{"formula": "fragmentation of an isolated IrBr(CO)3 molecule into IrBr(CO)2⁻ and CO upon electron attachment", "xc": "ωB97M-V//ωB97X-D3(BJ)", "remark": "not checked against measurements", "thermodynamic threshold (T = 0 K) [eV]": -0.59}